Computed values

Zn4Cu2La(101) slab (I4/mmm), 4.0 Å film
functional: r2SCAN+D3(BJ)+SOC
surface formation energy: 1.63 J/m²

Mo2NiCrB2 (Pnc2)
functional: PBEsol
heat of formation: -0.28 eV atom⁻¹